Computed values

crystal & symmetry & case & method & remark & result \\
\hline
Zr6IrTeSe & P-62c & - & DFT (PBEsol) & - & calculated bandgap 0.00 eV \\
SrPb2Ti3O9 & Pm & neutral Ti vacancy (site 2 of 3), 30-atom cell & r2SCAN meta-GGA & - & average nearest-neighbor outward relaxation at the defect site 0.265 Å; maximum host-atom displacement Δr$_{max}$ 0.900 Å \\
rhombohedral vanadium palladium carbide (V$_{2}$Pd$_{2}$C) & #166 & (10$\bar{1}$1) surface plane, 9.8 Å film & HSE12s & - & workfunction 4.30 eV \\
orthorhombic platinum palladium germanide (Pt$_{2}$PdGe) & #69 & $\mathrm{V_{Pd}}^{0}$ defect, 32-atom cell & optB88-vdW & - & electronic DOS in a window of about ±0.4 eV centered on the Fermi energy 0.402 states/eV per atom \\
hexagonal zirconium chromium aluminum carbide (ZrCrAlC) & #187 & - & HSE06 hybrid DFT & - & electronic DOS in a window of about ±0.2 eV centered on the Fermi energy 0.246 states/eV per atom; degree of spin polarisation around E$_{F}$ -2.14 %; largest atomic spin magnetic moment 2.164 Bohr magnetons \\
monoclinic Ag$_{9}$Cu intermetallic & #12 & (100) surface plane, 9.9 Å film & HSE06 hybrid DFT & - & calculated bandgap 0.00 eV \\
hexagonal SrCuBi intermetallic & #187 & (11$\bar{2}$0) surface plane, 13.6 Å film & r2SCAN meta-GGA & doubtful & workfunction 3.37 eV \\
Sc2Te3 & Immm & (010) surface, 8.7 Å film & r2SCAN meta-GGA & - & electron affinity χ 4.34 eV \\
cubic scandium indium oxide (Sc$_{6}$In$_{2}$O) & #225 & - & SevenNet-l3i5 (machine-learned potential) & - & mean atomic volume 20.2 Å³ per atom \\
rhombohedral Cs$_{3}$Rb$_{2}$AuBi$_{2}$ intermetallic & #166 & - & DFT (PBEsol) & - & E$_{f}$ -0.42 eV atom⁻¹ \\
AcCN2F & P21/m & B substituting for C, 1 in 6 & HSE06 hybrid DFT & - & substitutional energy 1.26 eV \\
cubic NbCrSrBaO$_{6}$ & #216 & - & LDA+U & not the ground state; doubtful: the cell and its end members may not have kept one structure & alloy formation enthalpy from the Fm$\bar{3}$m parent compounds Ba$_{2}$CrNbO$_{6}$ and Sr$_{2}$CrNbO$_{6}$ 6.429 meV per atom \\
monoclinic Tl$_{3}$CdBi intermetallic & #11 & - & DFT-LDA & - & electronic DOS in a window of about ±0.4 eV centered on the Fermi energy 0.443 states/eV per atom \\
BaCaPb4 & Pnma & - & DFT (PBEsol) & - & mean atomic volume 32.4 Å³ per atom \\
orthorhombic Hf$_{5}$IrNi$_{2}$ intermetallic & #69 & $\mathrm{V_{Hf}}^{0}$ defect (15-fold site), 32-atom cell & DFT-LDA & - & electronic DOS in a window of about ±0.4 eV centered on the Fermi energy 1.010 states/eV per atom \\
monoclinic Ga$_{9}$In$_{15}$Te$_{12}$As$_{2}$Se$_{10}$ & #8 & far pair & r2SCAN+D3(BJ) & doubtful: the reference from which the result counts may be unsound & energy of the pair relative to the two isolated defects -0.144 eV \\
Mn4FeAl5 & P4/mmm & (101) surface, 11.0 Å film & r2SCAN meta-GGA & doubtful: it includes the strain energy of another functional's geometry & surface formation energy 1.81 J m⁻² \\
Mg3PtPd2 & P4/mmm & - & r2SCAN meta-GGA & - & calculated bandgap 0.00 eV \\
foordite tin niobate & - & (001) surface plane, 5.6 Å film & HSE06 hybrid DFT & doubtful: the cells may differ in a second way, such as a distortion that only some of them made, so their differences needn't come from the stated change & ionization potential (IP) 7.68 eV \\
monoclinic RuWPt$_{4}$Al$_{8}$ intermetallic & #12 & - & DFT (PBEsol) & - & mean atomic volume 15.3 Å³ per atom \\
monoclinic titanium zirconium molybdenum telluride (Ti$_{2}$ZrMoTe$_{8}$) & #10 & ultrathin sheet, 1 layer & r2SCAN+rVV10 & not the ground state & electronic DOS in a window of about ±0.2 eV centered on the Fermi energy 0.317 states/eV per atom; largest atomic spin magnetic moment 1.909 Bohr magnetons \\
tetragonal silver copper aluminum telluride (AgCuAl$_{2}$Te$_{4}$) & #121 & - & SOGGA & - & mean atomic volume 28.0 Å³ per atom \\
rhombohedral SnGe$_{8}$C & #160 & (11$\bar{2}$0) surface plane, 7.9 Å film & r2SCAN meta-GGA & - & surface formation energy 0.77 J m⁻² \\
tetragonal ScTi$_{2}$Al$_{4}$ intermetallic & #139 & $\mathrm{Sc_{i}}^{0}$ defect, 28-atom cell & r2SCAN meta-GGA & - & electronic DOS in a window of about ±0.4 eV centered on the Fermi energy 0.734 states/eV per atom \\